First-principles data

## V_O in a-Ga-Zn-O (Ga:Zn = 1:5), structure 6, 150 atoms per cell, EF = EC, μ = ½E(O₂)
DFT (r2SCAN) results
remark: a learned potential made the glass; not checked against measurements
defect formation energy at the lowest-energy site, q = 0: 2.86 eV

## V_O in a-In-Zn-O (In:Zn = 1:2), structure 5, 156 atoms per cell, EF = EC, μ = ½E(O₂)
HISS results
remark: a learned potential made the glass; not checked against measurements
defect formation energy at the lowest-energy site, q = +2: 3.05 eV
defect formation energy at the lowest-energy site, q = 0: 2.71 eV

## interstitial H in amorphous In-Ga-Zn oxide (In:Ga:Zn = 2:1:2), 161-atom sample no. 7, Fermi level at the conduction band minimum, against ½H2
HISS results
remark: a learned potential made the glass; not checked against measurements
defect formation energy at the lowest-energy site, q = +1: -1.13 eV
defect formation energy at the lowest-energy site (q = -1, only the hydride counted for q = -1): 0.42 eV

## interstitial H in amorphous Ga2O3, 180-atom sample no. 8, Fermi level at the conduction band minimum, against ½H2
hybrid DFT (HSE06) results
remark: a learned potential made the glass; not checked against measurements; includes a lasting rearrangement of the glass
minimum E_form over sites (q = -1, hydroxyl next to 2 trapped electrons): 0.34 eV

## V_O in a-In-Ga-O (In:Ga = 2:1), structure 6, 180 atoms per cell, EF = EC, μ = ½E(O₂)
hybrid DFT (HSE06) results
remark: a learned potential made the glass; not checked against measurements
defect formation energy at the lowest-energy site, q = 0: 2.33 eV

## interstitial H in amorphous Ga-Zn oxide (Ga:Zn = 1:2), 156-atom sample no. 7, Fermi level at the conduction band minimum, against ½H2
DFT (r2SCAN) results
remark: a learned potential made the glass; not checked against measurements
defect formation energy at the lowest-energy site, q = +1: -1.12 eV
defect formation energy at the lowest-energy site (q = -1, only the hydride counted for q = -1): 0.24 eV

## oxygen vacancy (V_O) in amorphous indium gallium zinc oxide with In:Ga:Zn = 2:1:1, structure 5, 171 atoms per cell, EF = EC, μ = ½E(O₂)
DFT (r2SCAN) results
remark: a learned potential made the glass; not checked against measurements
defect formation energy at the lowest-energy site, q = 0: 1.95 eV

## H at an interstitial site in amorphous In-Ga-Zn oxide (In:Ga:Zn = 4:1:1 at. ratio), structure 2, 174 atoms per cell, EF = EC, μ = ½E(H₂)
HISS results
remark: a learned potential made the glass; not checked against measurements
defect formation energy at the lowest-energy site, q = +1: -0.98 eV
defect formation energy at the lowest-energy site (q = -1, only the hydride counted for q = -1): 0.40 eV

## an O vacancy in amorphous In-Ga-Zn oxide (In:Ga:Zn = 1:3:6), 154-atom sample no. 2, Fermi level at the conduction band minimum, against ½O2
HISS results
remark: a learned potential made the glass; not checked against measurements; corrected for the glass's own relaxation
defect formation energy at the lowest-energy site, q = +2: 2.95 eV

## interstitial H in amorphous In-Ga-Zn oxide (In:Ga:Zn = 3:2:1), 174-atom sample no. 8, Fermi level at the conduction band minimum, against ½H2
DD-PBE0 results
remark: a learned potential made the glass; not checked against measurements; includes a lasting rearrangement of the glass
minimum E_form over sites (q = -1, hydroxyl next to 2 trapped electrons): -0.23 eV

## an O vacancy in amorphous InGaZnO4 of low density (5.24 g/cm³), 168-atom sample no. 3, Fermi level at the conduction band minimum, against ½O2
HSE06 (relaxed in HSE06) results
remark: a learned potential made the glass; not checked against measurements
defect formation energy at the lowest-energy site, q = 0: 2.18 eV

## H at an interstitial site in amorphous In-Ga-Zn oxide (In:Ga:Zn = 4:2:3 at. ratio), structure 3, 168 atoms per cell, EF = EC, μ = ½E(H₂)
HISS results
remark: a learned potential made the glass; not checked against measurements
defect formation energy at the lowest-energy site, q = +1: -1.03 eV
defect formation energy at the lowest-energy site (q = -1, only the hydride counted for q = -1): -0.54 eV

## V_O in a-In-Zn-O (In:Zn = 1:3), structure 2, 153 atoms per cell, EF = EC, μ = ½E(O₂)
hybrid DFT (HSE06) results
remark: a learned potential made the glass; not checked against measurements
defect formation energy at the lowest-energy site, q = +2: 1.61 eV
defect formation energy at the lowest-energy site, q = 0: 2.67 eV

## interstitial H in amorphous In-Sn-Zn oxide (In:Sn:Zn = 3:1:2), 145-atom sample no. 1, Fermi level at the conduction band minimum, against ½H2
hybrid DFT (HSE06) results
remark: a learned potential made the glass; not checked against measurements
defect formation energy at the lowest-energy site, q = +1: -1.27 eV
defect formation energy at the lowest-energy site (q = -1, only the hydride counted for q = -1): 1.14 eV

## an O vacancy in amorphous In-Ga-Zn oxide (In:Ga:Zn = 1:1:4), 156-atom sample no. 2, Fermi level at the conduction band minimum, against ½O2
HISS results
remark: a learned potential made the glass; not checked against measurements
defect formation energy at the lowest-energy site, q = 0: 3.06 eV

## interstitial H in amorphous In-Ga-Zn oxide (In:Ga:Zn = 1:2:1), 171-atom sample no. 5, Fermi level at the conduction band minimum, against ½H2
DD-PBE0 results
remark: a learned potential made the glass; not checked against measurements
defect formation energy at the lowest-energy site, q = +1: -0.20 eV
defect formation energy at the lowest-energy site (q = -1, only the hydride counted for q = -1): -0.37 eV

## H at an interstitial site in amorphous In-Ga-Zn oxide (In:Ga:Zn = 3:1:2 at. ratio), structure 4, 168 atoms per cell, EF = EC, μ = ½E(H₂)
hybrid DFT (HSE06) results
remark: a learned potential made the glass; not checked against measurements
defect formation energy at the lowest-energy site, q = +1: -1.39 eV
defect formation energy at the lowest-energy site (q = -1, only the hydride counted for q = -1): 0.89 eV

## an O vacancy in amorphous In-Zn oxide (In:Zn = 1:5), 150-atom sample no. 1, Fermi level at the conduction band minimum, against ½O2
hybrid DFT (HSE06) results
remark: a learned potential made the glass; not checked against measurements
defect formation energy at the lowest-energy site, q = 0: 2.16 eV

## interstitial H in non-crystalline In-Ga oxide of metal ratio In:Ga = 1:1, structure 7, 180 atoms per cell, EF = EC, μ = ½E(H₂)
HSE06 (relaxed in HSE06) results
remark: a learned potential made the glass; not checked against measurements; includes a lasting rearrangement of the glass
minimum E_form over sites (q = -1, hydroxyl next to 2 trapped electrons): -0.13 eV

## H at an interstitial site in amorphous In-Ga-Zn oxide (In:Ga:Zn = 3:1:1 at. ratio), structure 7, 168 atoms per cell, EF = EC, μ = ½E(H₂)
DD-PBE0 results
remark: a learned potential made the glass; not checked against measurements
defect formation energy at the lowest-energy site, q = +1: -1.13 eV
defect formation energy at the lowest-energy site (q = -1, only the hydride counted for q = -1): 0.53 eV
minimum E_form over sites (q = -1, hydroxyl next to 2 trapped electrons): -0.17 eV

## an O vacancy in amorphous In-Ga-Zn oxide (In:Ga:Zn = 1:3:2), 168-atom sample no. 8, Fermi level at the conduction band minimum, against ½O2
hybrid DFT (HSE06) results
remark: a learned potential made the glass; not checked against measurements
defect formation energy at the lowest-energy site, q = +2: 2.72 eV
defect formation energy at the lowest-energy site, q = 0: 2.86 eV

## an O vacancy in amorphous In-Ga-Zn oxide (In:Ga:Zn = 1:4:1), 174-atom sample no. 3, Fermi level at the conduction band minimum, against ½O2
DD-PBE0 results
remark: a learned potential made the glass; not checked against measurements
defect formation energy at the lowest-energy site, q = +2: 3.95 eV
defect formation energy at the lowest-energy site, q = 0: 2.74 eV

## interstitial H in amorphous In-Ga-Zn oxide (In:Ga:Zn = 10:1:1), 177-atom sample no. 7, Fermi level at the conduction band minimum, against ½H2
DFT (r2SCAN) results
remark: a learned potential made the glass; not checked against measurements
defect formation energy at the lowest-energy site, q = +1: -1.59 eV
defect formation energy at the lowest-energy site (q = -1, only the hydride counted for q = -1): 0.82 eV

## H interstitial defect in amorphous In₂O₃, structure 1, 180 atoms per cell, EF = EC, μ = ½E(H₂)
HSE06 (relaxed in HSE06) results
remark: a learned potential made the glass; not checked against measurements
defect formation energy at the lowest-energy site, q = +1: -1.53 eV
defect formation energy at the lowest-energy site (q = -1, only the hydride counted for q = -1): 1.32 eV

## V_O in a-In-Ga-O (In:Ga = 1:5), structure 4, 180 atoms per cell, EF = EC, μ = ½E(O₂)
HISS results
remark: a learned potential made the glass; not checked against measurements; corrected for the glass's own relaxation
defect formation energy at the lowest-energy site, q = +2: 3.86 eV

## oxygen vacancy (V_O) in amorphous indium gallium zinc oxide with In:Ga:Zn = 5:1:3, structure 5, 168 atoms per cell, EF = EC, μ = ½E(O₂)
DFT (r2SCAN) results
remark: a learned potential made the glass; not checked against measurements; corrected for the glass's own relaxation
defect formation energy at the lowest-energy site, q = 0: 2.54 eV

## interstitial H in non-crystalline In-Zn oxide of metal ratio In:Zn = 2:1, mean over samples, EF = Ec, versus ½H₂
HSE06 (relaxed in HSE06) results
remark: a learned potential made the glass; not checked against measurements
defect formation energy at the lowest-energy site, q = +1: -1.53 eV
defect formation energy at the lowest-energy site (q = -1, only the hydride counted for q = -1): 0.87 eV

## interstitial H in amorphous In-Ga oxide (In:Ga = 1:2), 180-atom sample no. 1, Fermi level at the conduction band minimum, against ½H2
DD-PBE0 results
remark: a learned potential made the glass; not checked against measurements
defect formation energy at the lowest-energy site, q = +1: -0.43 eV
defect formation energy at the lowest-energy site (q = -1, only the hydride counted for q = -1): 0.04 eV

## interstitial H in non-crystalline In-Ga oxide of metal ratio In:Ga = 3:1, structure 8, 180 atoms per cell, EF = EC, μ = ½E(H₂)
DD-PBE0 results
remark: a learned potential made the glass; not checked against measurements; includes a lasting rearrangement of the glass
minimum E_form over sites (q = -1, hydroxyl next to 2 trapped electrons): -0.26 eV

## interstitial H in amorphous Ga-Zn oxide (Ga:Zn = 2:1), 168-atom sample no. 6, Fermi level at the conduction band minimum, against ½H2
DD-PBE0 results
remark: a learned potential made the glass; not checked against measurements; includes a lasting rearrangement of the glass
minimum E_form over sites (q = -1, hydroxyl next to 2 trapped electrons): -0.40 eV

## H at an interstitial site in amorphous In-Ga-Zn oxide (In:Ga:Zn = 2:2:1 at. ratio), structure 8, 168 atoms per cell, EF = EC, μ = ½E(H₂)
DD-PBE0 results
remark: a learned potential made the glass; not checked against measurements
defect formation energy at the lowest-energy site, q = +1: -0.49 eV
defect formation energy at the lowest-energy site (q = -1, only the hydride counted for q = -1): 0.25 eV
minimum E_form over sites (q = -1, hydroxyl next to 2 trapped electrons): -0.08 eV

## interstitial H in non-crystalline In-W oxide of metal ratio In:W = 14:1, structure 1, 156 atoms per cell, EF = EC, μ = ½E(H₂)
HSE06 (relaxed in HSE06) results
remark: a learned potential made the glass; not checked against measurements; includes a lasting rearrangement of the glass
minimum E_form over sites (q = -1, hydroxyl next to 2 trapped electrons): 0.42 eV